| crystal | symmetry | functional | result |
|---|---|---|---|
| ZrTi2Te4 | C2/m | r²SCAN+rVV10 | magnetisation 0.11 T; spin polarisation at Fermi level 16 % |
| CuKSe | Cmcm, no. 63 | r²SCAN+rVV10 | electrons per atom (filled shells, K 3p) 6.0; band centre from the valence band top (filled shells, K 3p) -14.12 eV; electrons per atom (filled shells, Cu 3d) 9.7; band centre from the valence band top (filled shells, Cu 3d) -2.24 eV; electrons per atom (filled shells, Se 4p) 5.1; band centre from the valence band top (filled shells, Se 4p) -2.55 eV |
| ZrPbBr₆ | C2/m, no. 12 | r²SCAN+rVV10 | field gradient Vzz (Pb) 14.2 ×10²¹ V/m²; field gradient's asymmetry (Pb) 0.73; field gradient Vzz (Zr) 1.01 ×10²¹ V/m²; field gradient's asymmetry (Zr) 0.01; quadrupole coupling size (Zr) 4.30 MHz; highest NQR line (Zr) 1.29 MHz |
| Au₂Zr | I4/mmm, no. 139 | r2SCAN | electrons per atom (filled shells, Zr 4d) 3.1; band centre from the Fermi level (filled shells, Zr 4d) -3.07 eV; electrons per atom (filled shells, Au 5d) 9.6; band centre from the Fermi level (filled shells, Au 5d) -5.52 eV |
| Ni₁₂Ce₂P₇ | P6̄, no. 174 | r2SCAN | states at the Fermi level per eV per atom of its element (Ce 5d) 0.35; states at the Fermi level per eV per atom of its element (Ce 4f) 1.90; states at the Fermi level per eV per atom of its element (Ni 3d) 0.56; states at the Fermi level per eV per atom of its element (P 3p) 0.29 |
| NOTT-400 (C₁₆H₈O₁₀Sc₂) | - | r²SCAN+rVV10 | bulk over shear modulus 3.84; longitudinal sound speed 7.09 km/s; transverse sound speed 3.12 km/s; mean sound speed 3.52 km/s; Debye temperature 383 K; minimum lattice thermal conductivity 0.99 W/(m K) |
| Mn2RuSn | I-4m2 | r2SCAN | mean Bader basin volume (Mn) 12.2 Å³; mean Bader basin volume (Ru) 19.0 Å³; mean Bader basin volume (Sn) 18.3 Å³ |
| ReAgKCl₆ | P3̄1c, no. 163 | r²SCAN+rVV10 | energy of formation -1.18 eV/atom |
| MgHfV2O6 | P1 | r²SCAN+U | elastic constant (C11) 323 GPa; elastic constant (C12) 156 GPa; elastic constant (C13) 123 GPa; elastic constant (C22) 322 GPa; elastic constant (C23) 126 GPa; elastic constant (C33) 277 GPa |
| Ga₂Zn₃Se₆ | R3, no. 146 | HSE06 | calculated band gap 2.23 eV |
| In₃Rh₄Nb | I4/mmm, no. 139 | r2SCAN | energy of formation -0.53 eV/atom |
| TiSc₃Rb₃Se₈ | R3̄m, no. 166 | HSE06 | calculated least direct gap 1.49 eV; calculated band gap with spin-orbit coupling 1.33 eV; calculated least direct gap with spin-orbit coupling 1.33 eV |